Computed values

Formula  Space group  System  measured  Theory  Work function [eV]
(010)-oriented ZrSI surface  Cmcm  -  -  r2SCAN+rVV10  4.8
tetragonal Mo2B  I4/mcm  (101) surface  -  r2SCAN meta-GGA  4.0
(101)-oriented FeB-type PtY surface  Pnma  -  -  r2SCAN+rVV10  2.8
(411)-oriented Cr4Mo5 surface  I4/mmm  no spin  -  DFT-LDA  4.6
(0001)-oriented Ga2Au2Sb surface  P6_3/mmc  -  -  r2SCAN meta-GGA  4.5
(213)-oriented ZnPd3 surface  I4/mmm  -  -  r2SCAN meta-GGA  4.8
(112)-oriented Cu2Te3 surface  C2/m  -  -  optB86b-vdW  5.0
Pd6Ag5Sb  Pmmm  (112) surface  -  r2SCAN meta-GGA  4.6
(100)-oriented PtScGe surface  Pnma  -  -  r2SCAN meta-GGA  2.9
(001)-oriented NbCa2O4 surface  Pbca  -  -  r2SCAN+rVV10  2.4
(112)-oriented ZnPdY surface  Pnma  -  -  r2SCAN+rVV10  3.8
(100)-oriented Pd6MgSb surface  P4/mmm  -  -  r2SCAN meta-GGA  4.6
(211)-oriented Ge surface  -  -  Ge (Fd-3m): work function 4.4 eV (300 K, undoped)  DFT-LDA  4.8
(100)-oriented PtPd2Nb surface  Pmmn  -  -  r2SCAN meta-GGA  4.8
(101)-oriented PtHfSi surface  Pnma  -  -  DFT (PBEsol)  4.0
(110)-oriented Ti3Ge surface  I-4  -  -  r2SCAN meta-GGA  3.7